According to hybrid DFT (HSE06), Y2AgTe (Cmcm) has a mass per unit volume of 6.30 g/cm^3 and an E$_{hull}$ (compound itself excluded from the hull) of 21 meV atom⁻¹.
At the r2SCAN+rVV10 level, monoclinic Ge$_{2}$HfO$_{6}$ (#15) shows a mass per unit volume of 5.58 g/cm^3, an E$_{hull}$ (compound itself excluded from the hull) of 117 meV atom⁻¹ and a cohesive energy of 5.98 eV/atom.
At the r2SCAN+U level, Ba2LuTaO6 (Fm-3m) shows a mass per unit volume of 8.19 g/cm^3.
At the DFT (r2SCAN) level, ScRe2 (Fd-3m) shows a mass per unit volume of 13.45 g/cm^3, an E$_{hull}$ (compound itself excluded from the hull) of 33 meV atom⁻¹, a cohesive energy of 6.72 eV/atom and a D(E$_{F}$) of 0.62 per eV per atom.
At the DFT-PBEsol level, tetragonal BiHg$_{2}$La (#123) shows a mass per unit volume of 11.63 g/cm^3, an E$_{hull}$ (compound itself excluded from the hull) of -21 meV atom⁻¹ and a D(E$_{F}$) of 0.39 per eV per atom.
At the rev-vdW-DF2 level, BaCu (Cmcm) shows a mass per unit volume of 5.25 g/cm^3, an E$_{hull}$ (compound itself excluded from the hull) of 32 meV atom⁻¹ and a D(E$_{F}$) of 0.74 per eV per atom.
According to DFT (r2SCAN), tetragonal Ge$_{3}$Nb$_{5}$ has a mass per unit volume of 8.50 g/cm^3, an E$_{hull}$ (compound itself excluded from the hull) of 13 meV atom⁻¹, a cohesive energy of 6.02 eV/atom and a D(E$_{F}$) of 0.45 per eV per atom. When it is measured, the density is 8.55 g/cm³ (W5Si3 type, X-ray density).
At the DFT (r2SCAN) level, orthorhombic RuY$_{3}$ (#62) shows a mass per unit volume of 5.68 g/cm^3, an E$_{hull}$ (compound itself excluded from the hull) of -11 meV atom⁻¹, a cohesive energy of 4.96 eV/atom and a D(E$_{F}$) of 0.66 per eV per atom.
At the r2SCAN+rVV10 level, Ca3Ga4O9 (Cmm2) shows a mass per unit volume of 4.28 g/cm^3, an E$_{hull}$ (compound itself excluded from the hull) of 5 meV atom⁻¹ and a cohesive energy of 5.39 eV/atom.
According to r2SCAN+rVV10, trigonal Hf$_{3}$LiSe$_{6}$ (#164) has a mass per unit volume of 7.39 g/cm^3, an E$_{hull}$ (compound itself excluded from the hull) of 14 meV atom⁻¹, a cohesive energy of 5.31 eV/atom and a D(E$_{F}$) of 0.25 per eV per atom.
According to DFT (r2SCAN), orthorhombic B$_{3}$MnV (#63) has a mass per unit volume of 5.73 g/cm^3, an E$_{hull}$ (compound itself excluded from the hull) of -2 meV atom⁻¹, a cohesive energy of 5.97 eV/atom and a D(E$_{F}$) of 0.33 per eV per atom.
At the DFT (r2SCAN) level, orthorhombic CrO$_{6}$Sr$_{3}$ (#36) shows a mass per unit volume of 3.95 g/cm^3, an E$_{hull}$ (compound itself excluded from the hull) of 82 meV atom⁻¹ and a cohesive energy of 5.23 eV/atom.
At the DFT (r2SCAN) level, tetragonal Be$_{2}$N$_{2}$Sr (#140) shows a mass per unit volume of 3.75 g/cm^3, an E$_{hull}$ (compound itself excluded from the hull) of -122 meV atom⁻¹ and a cohesive energy of 5.02 eV/atom.
At the rev-vdW-DF2 level, orthorhombic AsInS (#62) shows a mass per unit volume of 4.92 g/cm^3 and an E$_{hull}$ (compound itself excluded from the hull) of 37 meV atom⁻¹.
At the r2SCAN+rVV10 level, half-Heusler PdSnZr shows a mass per unit volume of 8.26 g/cm^3, an E$_{hull}$ (compound itself excluded from the hull) of -143 meV atom⁻¹ and a cohesive energy of 5.50 eV/atom. Experiment gives it a density of 8.32 g/cm³ (AgAsMg type, powder, X-ray density).
At the DFT (r2SCAN) level, trigonal Ba$_{2}$MgSn$_{6}$ (#164) shows a mass per unit volume of 6.13 g/cm^3, an E$_{hull}$ (compound itself excluded from the hull) of 35 meV atom⁻¹, a cohesive energy of 3.29 eV/atom and a D(E$_{F}$) of 0.40 per eV per atom.
According to DFT (r2SCAN), tetragonal Ge$_{3}$La$_{2}$Ni$_{4}$Zn (#115) has a mass per unit volume of 7.74 g/cm^3, an E$_{hull}$ (compound itself excluded from the hull) of -5 meV atom⁻¹, a cohesive energy of 4.59 eV/atom and a D(E$_{F}$) of 0.60 per eV per atom.
At the r2SCAN+D4 level, rhombohedral BiSc$_{3}$Te$_{2}$ (#166) shows a mass per unit volume of 6.39 g/cm^3, an E$_{hull}$ (compound itself excluded from the hull) of 5 meV atom⁻¹ and a D(E$_{F}$) of 0.44 per eV per atom.
According to r2SCAN+rVV10, trigonal RhTe$_{2}$Tl (#164) has a mass per unit volume of 8.69 g/cm^3, an E$_{hull}$ (compound itself excluded from the hull) of 10 meV atom⁻¹, a cohesive energy of 3.70 eV/atom and a D(E$_{F}$) of 0.28 per eV per atom.
At the DFT (r2SCAN) level, L10 CoPt (P4/mmm) shows a mass per unit volume of 15.79 g/cm^3, an E$_{hull}$ (compound itself excluded from the hull) of 3 meV atom⁻¹, a cohesive energy of 5.34 eV/atom and a D(E$_{F}$) of 0.70 per eV per atom. In experiments on CoPt (phase not stated), the density is 15.7 g/cm³ (X-ray density).
At the DFT (r2SCAN) level, orthorhombic Rh$_{2}$Ti (#62) shows a mass per unit volume of 9.86 g/cm^3, an E$_{hull}$ (compound itself excluded from the hull) of -3 meV atom⁻¹, a cohesive energy of 5.97 eV/atom and a D(E$_{F}$) of 0.46 per eV per atom.
According to r2SCAN+rVV10, monoclinic ordered SiTe$_{0.5}$Se$_{0.5}$ (#6) has a mass per unit volume of 4.45 g/cm^3, an E$_{hull}$ (compound itself excluded from the hull) of 408 meV atom⁻¹, a cohesive energy of 3.53 eV/atom and a D(E$_{F}$) of 0.05 per eV per atom.
According to r2SCAN+rVV10, cubic InS (#225) has a mass per unit volume of 5.53 g/cm^3, an E$_{hull}$ (compound itself excluded from the hull) of 146 meV atom⁻¹, a cohesive energy of 3.42 eV/atom and a D(E$_{F}$) of 0.50 per eV per atom. In experiments on InS (Pnnm), the density is 5.18 g/cm³.
According to DFT (r2SCAN), chalcopyrite BeGeP$_{2}$ has a mass per unit volume of 3.41 g/cm^3, an E$_{hull}$ (compound itself excluded from the hull) of -41 meV atom⁻¹ and a cohesive energy of 3.95 eV/atom.